Relaxed structures from a DFT study of Fe on Hf's site at the coherent twin boundary through the cations on (111) in HfN (Fm-3m)

They can include metastable forms and reference structures, such as a clean host or a free molecule. Learned potentials proposed many of the starting structures, and made any amorphous part.

A guest at one site (FeHf125N126, net moment 3.3 μB), relaxed in r2SCAN:
252
Lattice="9.6 0 0 -4.8 8.3139 0 0 0 36.7369" pbc="T T T"
Hf 1.6 0.924 1.243
Hf 6.4 3.695 1.25
Hf 1.6 6.466 1.239
Hf 4.799 0.928 1.252
Hf 8.002 0.928 1.252
Hf -0.003 3.692 1.252
Hf 3.203 3.692 1.252
Hf -1.605 6.465 1.252
Hf 4.805 6.465 1.252
N 6.4 1.843 2.546
N -1.596 4.621 2.546
N 1.6 4.618 2.543
N 4.796 4.621 2.546
N -0.001 7.391 2.543
N 3.201 7.391 2.543
N 0.003 1.846 2.555
N 3.197 1.846 2.555
N -3.2 7.393 2.555
Hf 0.001 0.001 3.86
Hf 3.199 0.001 3.86
Hf 1.6 2.77 3.86
Hf 4.809 2.776 3.855
Hf 7.991 2.776 3.855
Hf 0.004 5.545 3.856
Hf 3.196 5.545 3.856
Hf 6.4 5.532 3.855
Hf 1.6 8.31 3.856
N 1.6 0.924 5.189
N 4.789 0.932 5.185
N 8.011 0.932 5.185
N -0.001 3.682 5.185
N 3.201 3.682 5.185
N 6.4 3.695 5.191
N -1.612 6.472 5.185
N 1.6 6.466 5.153
N 4.812 6.472 5.185
Hf 0.016 1.838 6.504
Hf 3.184 1.838 6.504
Hf 6.4 1.846 6.472
Hf -1.599 4.619 6.472
Hf 1.6 4.646 6.45
Hf 4.799 4.619 6.472
Hf -3.2 7.409 6.504
Hf 0.023 7.377 6.45
Hf 3.177 7.377 6.45
N 6.4 0.003 7.737
N -1.585 2.763 7.745
N 1.6 2.809 7.719
N 4.785 2.763 7.745
N -0.003 5.541 7.737
N 3.203 5.541 7.737
N -3.2 5.56 7.745
N -1.568 8.295 7.719
N 4.768 8.295 7.719
Fe 1.6 0.924 9.122
Hf 4.786 0.9 9.122
Hf 8.014 0.9 9.122
Hf 0.027 3.695 9.122
Hf 3.173 3.695 9.122
Hf 6.4 3.695 9.122
Hf -1.587 6.49 9.122
Hf 1.6 6.466 9.122
Hf 4.787 6.49 9.122
N 6.4 0.003 10.507
N -1.585 2.763 10.5
N 1.6 2.809 10.525
N 4.785 2.763 10.5
N -0.003 5.541 10.507
N 3.203 5.541 10.507
N -3.2 5.56 10.5
N -1.567 8.295 10.525
N 4.767 8.295 10.525
Hf 0.016 1.838 11.74
Hf 3.184 1.838 11.74
Hf -3.2 7.409 11.74
Hf 6.4 1.846 11.773
Hf -1.599 4.619 11.773
Hf 1.6 4.646 11.794
Hf 4.799 4.619 11.773
Hf 0.023 7.377 11.794
Hf 3.176 7.377 11.794
N 1.6 0.924 13.055
N 4.789 0.932 13.059
N 8.011 0.932 13.059
N -0.001 3.681 13.059
N 3.201 3.681 13.059
N 6.4 3.695 13.054
N -1.613 6.472 13.059
N 1.6 6.466 13.091
N 4.813 6.472 13.059
Hf 0.001 0.001 14.384
Hf 3.199 0.001 14.384
Hf 1.6 2.77 14.384
Hf 4.809 2.777 14.39
Hf 7.991 2.777 14.39
Hf 0.004 5.545 14.388
Hf 3.196 5.545 14.388
Hf 6.4 5.532 14.39
Hf 1.6 8.31 14.388
N 0.003 1.846 15.689
N 3.197 1.846 15.689
N 6.4 1.843 15.698
N -1.596 4.621 15.698
N 1.6 4.618 15.702
N 4.796 4.621 15.698
N -3.2 7.393 15.689
N -0.001 7.391 15.702
N 3.201 7.391 15.702
Hf 1.6 0.924 17.001
Hf 4.798 0.928 16.993
Hf 8.002 0.928 16.993
Hf -0.003 3.691 16.993
Hf 3.203 3.691 16.993
Hf 6.4 3.695 16.994
Hf -1.605 6.465 16.993
Hf 1.6 6.466 17.006
Hf 4.805 6.465 16.993
N 6.4 0.001 18.301
N 1.6 2.775 18.302
N 4.802 2.772 18.307
N 7.998 2.772 18.307
N -0.001 5.542 18.301
N 3.201 5.542 18.301
N 6.4 5.54 18.307
N -1.597 8.312 18.302
N 4.797 8.312 18.302
Hf 0.002 1.847 19.611
Hf 3.198 1.847 19.611
Hf 6.4 1.843 19.613
Hf -1.596 4.621 19.613
Hf 1.6 4.619 19.614
Hf 4.796 4.621 19.613
Hf -3.2 7.392 19.611
Hf 0 7.39 19.614
Hf 3.2 7.39 19.614
N 1.6 0.924 20.914
N 4.798 0.926 20.91
N 8.002 0.926 20.91
N -0.001 3.692 20.91
N 3.201 3.692 20.91
N 6.4 3.695 20.906
N -1.603 6.467 20.91
N 1.6 6.466 20.911
N 4.803 6.467 20.91
Hf 6.4 0 22.216
Hf 1.6 2.775 22.215
Hf 4.802 2.772 22.217
Hf 7.998 2.772 22.217
Hf 0 5.542 22.216
Hf 3.2 5.542 22.216
Hf 6.4 5.54 22.217
Hf -1.597 8.312 22.215
Hf 4.797 8.312 22.215
N 0.002 1.846 23.546
N 3.198 1.846 23.546
N 6.4 1.845 23.547
N -1.598 4.62 23.547
N 1.6 4.618 23.549
N 4.798 4.62 23.547
N -3.2 7.392 23.546
N -0.001 7.391 23.549
N 3.201 7.391 23.549
Hf 1.6 0.924 24.841
Hf 4.801 0.925 24.84
Hf 7.999 0.925 24.84
Hf -0.002 3.695 24.84
Hf 3.201 3.695 24.84
Hf 6.4 3.695 24.835
Hf -1.6 6.465 24.84
Hf 1.6 6.466 24.837
Hf 4.8 6.465 24.84
N -0.001 0 26.099
N 3.201 0 26.099
N 6.4 0 26.1
N -1.601 2.772 26.1
N 1.6 2.772 26.099
N 4.801 2.772 26.1
N -3.2 5.542 26.1
N 0 5.543 26.1
N 3.2 5.543 26.1
Hf 0 1.848 27.491
Hf 3.2 1.848 27.491
Hf 6.4 1.847 27.491
Hf -1.6 4.619 27.491
Hf 1.6 4.62 27.491
Hf 4.8 4.619 27.491
Hf -3.2 7.39 27.491
Hf 0.001 7.39 27.491
Hf 3.199 7.39 27.491
N 0 0 28.882
N 3.2 0 28.882
N 6.4 0 28.882
N -1.601 2.772 28.881
N 1.6 2.772 28.882
N 4.801 2.772 28.881
N -3.2 5.542 28.881
N 0 5.543 28.882
N 3.2 5.543 28.882
Hf 1.6 0.924 30.141
Hf 4.801 0.925 30.141
Hf 7.999 0.925 30.141
Hf -0.001 3.695 30.141
Hf 3.201 3.695 30.141
Hf 6.4 3.695 30.146
Hf -1.6 6.465 30.141
Hf 1.6 6.466 30.144
Hf 4.8 6.465 30.141
N 0.001 1.847 31.435
N 3.199 1.847 31.435
N 6.4 1.846 31.434
N -1.598 4.62 31.434
N 1.6 4.618 31.433
N 4.798 4.62 31.434
N -3.2 7.392 31.435
N -0.001 7.391 31.433
N 3.201 7.391 31.433
Hf 6.4 0 32.766
Hf 1.6 2.775 32.766
Hf 4.802 2.772 32.764
Hf 7.998 2.772 32.764
Hf 0 5.542 32.766
Hf 3.2 5.542 32.766
Hf 6.4 5.541 32.764
Hf -1.597 8.312 32.766
Hf 4.797 8.312 32.766
N 1.6 0.924 34.067
N 4.798 0.925 34.071
N 8.002 0.925 34.071
N 0 3.693 34.071
N 3.2 3.693 34.071
N 6.4 3.695 34.075
N -1.602 6.467 34.071
N 1.6 6.466 34.07
N 4.802 6.467 34.071
Hf 0.001 1.847 35.37
Hf 3.199 1.847 35.37
Hf 6.4 1.844 35.368
Hf -1.597 4.621 35.368
Hf 1.6 4.619 35.367
Hf 4.797 4.621 35.368
Hf -3.2 7.392 35.37
Hf 0 7.39 35.367
Hf 3.2 7.39 35.367
N 6.4 0.001 36.68
N 1.6 2.775 36.679
N 4.802 2.772 36.674
N 7.998 2.772 36.674
N -0.001 5.542 36.68
N 3.201 5.542 36.68
N 6.4 5.54 36.674
N -1.597 8.312 36.679
N 4.797 8.312 36.679
